Computed values

Calculations on an Ir-for-vanadium substitution in D022 vanadium trialuminide (substitution level 1/9) with rev-vdW-DF2 (remark: doubtful: it includes the strain energy of another functional's geometry) yield a substitution energy of -0.11 eV. Calculations on a Sr-for-La substitution (next to 8 Ge and 4 Pt) in Ge3La2Pt [Pmm2, orthorhombic] (substitution level 1/8) with rVV10 (remark: doubtful: it includes the strain energy of another functional's geometry) yield a substitution energy of 0.55 eV. Calculations on Ni substituting for Ag (next to 7 Ag, 2 Au and 2 Ga) in Au3Ag7Ga [P3] (1 in 21) with DFT-PBEsol yield a substitution energy of 0.36 eV. With DFT-r2SCAN, we obtain for Ge substituting for Si in CaLa2Si2 [P4/mbm] (1 in 12) a substitution energy of -0.35 eV. With DFT-r2SCAN, we obtain for a Se-for-S substitution (site 1 of 2) in CBTS [P3121, trigonal] (substitution level 1/12) a substitution energy of 0.26 eV. With DFT-r2SCAN, we obtain for a B-for-Ni substitution in nickel orthosilicate [Fd-3m, cubic] (substitution level 1/8) a substitution energy of 1.13 eV. With PET-OMat-S (machine-learned potential), we obtain for a Cs-for-Rb substitution in Mo3RbS3 [P63/m, hexagonal] (substitution level 1/4) a substitution energy of -0.10 eV. With DFT (LDA), we obtain for a Ta-for-Ga substitution in chalcopyrite copper gallium sulfide [I-42d, tetragonal] (substitution level 1/8) (remark: doubtful: it includes the strain energy of another functional's geometry) a substitution energy of 1.66 eV. Calculations on a Pb-for-Al substitution (next to 3 As and 1 P) in Al3As2Ga5P6 [Cm, monoclinic] (substitution level 1/6) with optB88-vdW (remark: doubtful: it includes the strain energy of another functional's geometry) yield a substitution energy of 2.65 eV. With DFT-r2SCAN, we obtain for a Sc-for-Mg substitution in wolframite-type magnesium tungstate (substitution level 1/4) a substitution energy of -1.02 eV. Calculations on a Zr-for-Ga substitution in delafossite silver gallium oxide [R-3m, rhombohedral] (substitution level 1/7) with DFT-HSE06 yield a substitution energy of -2.97 eV. Calculations on a Sc-for-Zr substitution (11-fold site) in AuBi2Zr6 [P31m, trigonal] (substitution level 1/18) with WC (remark: doubtful: it includes the strain energy of another functional's geometry) yield a substitution energy of -0.20 eV. With PBEsol+D3(BJ), we obtain for a Cd-for-Bi substitution (3-fold site) in laitakarite (Bi4Se3) (substitution level 1/16) (remark: doubtful: it includes the strain energy of another functional's geometry) a substitution energy of 0.99 eV. Calculations on a Br-for-Se substitution (site 1 of 2) in AlLa5Se8 [I-4, tetragonal] (substitution level 1/16) with N12 yield a substitution energy of 0.47 eV. Calculations on Na substituting for Li in CsLi2BiBr6 [R-3] (1 in 6) with SOGGA (remark: doubtful: it includes the strain energy of another functional's geometry) yield a substitution energy of 0.06 eV. With r2SCAN-L, we obtain for Pb substituting for Sn (8-fold site) in La2Rh4AgSn3 [C222] (1 in 9) (remark: doubtful: it includes the strain energy of another functional's geometry) a substitution energy of 0.56 eV. Calculations on Ga substituting for Cr in C15 NbCr2 [Fd-3m] (1 in 16) with r2SCAN+rVV10 (remark: doubtful: it includes the strain energy of another functional's geometry) yield a substitution energy of -1.11 eV. Calculations on a Fe-for-Ge substitution in A15 GeMo3 [Pm-3n, cubic] (substitution level 1/8) with MACE-MPA-0 (machine-learned potential) yield a substitution energy of 1.02 eV. Calculations on Cl substituting for Te (next to 2 Cd and 2 Zn) in Cd2Zn2SeTe3 [P-4m2] (1 in 12) with DFT-r2SCAN yield a substitution energy of 0.53 eV. With r2SCAN+rVV10, we obtain for an Ir-for-Ca substitution in CaO5V2 [P21/m, monoclinic] (substitution level 1/4) a substitution energy of 8.74 eV. Calculations on a Sn-for-Pb substitution in Na2Pb2S3 [P-1, triclinic] (substitution level 1/10) with DFT-PBEsol yield a substitution energy of 0.15 eV. Calculations on a C-for-N substitution in Ba3N2O12Si6 [P-3, trigonal] (substitution level 1/4) with SevenNet-0 (machine-learned potential) yield a substitution energy of 3.39 eV. Calculations on Zn substituting for Sb in Cs3SbTe3 [R3m] (1 in 4) with r2SCAN+rVV10 yield a substitution energy of 0.57 eV. With r2SCAN+rVV10, we obtain for a Mo-for-Cr substitution in Cr2Mn3V [P4/mmm, tetragonal] (substitution level 1/8) (remark: doubtful: it includes the strain energy of another functional's geometry) a substitution energy of 0.11 eV.